{"compound": "one zirconium atom on an unsupported 1H-WS2 monolayer with two neighbouring columns of sulfur removed", "method": "RPBE on r2SCAN+rVV10 geometries", "remark": "the same calculation in r2SCAN+rVV10 missed its lab check; a lower state that displaces an atom of the sheet isn't counted", "depth of the deepest binding site below the free-atom energy (positive if bound) [eV]": 5.67, "ΔE at the most stable site, relative to an adatom on the defect-free sheet [eV]": -3.92}
{"compound": "Y adatom on free-standing O-doped 1H-MoTe2 monolayer (one upper-face Te replaced by O)", "method": "RPBE on r2SCAN+rVV10 geometries", "remark": "the same calculation in r2SCAN+rVV10 missed its lab check; at its deepest site the atom has taken the place of one Mo, which it pushed off", "depth of the deepest binding site below the free-atom energy (positive if bound) [eV]": 3.35, "ΔE at the most stable site, relative to an adatom on the defect-free sheet [eV]": -2.04}